Computed values

Co₃Ti₂Y (space group P4/mmm) | vdW-DF-C09 | DOS within ~0.2 eV of EF: 0.891 states/eV per atom
IrLa₂Pd(110) surface (space group Fm3̄m), film 5.0 angstroms in thickness | r2SCAN+SOC | DOS within ~0.2 eV of EF: 0.609 states/eV per atom
BiMg₅ (space group P6̄2m) | PBEsol (remark: doubtful) | DOS within ~0.2 eV of EF: 0.521 states/eV per atom
IrO₃(112̄0) surface (space group R3̄c), film 9.6 angstroms in thickness | r2SCAN+D3(BJ)-ATM | DOS within ~0.2 eV of EF: 0.512 states/eV per atom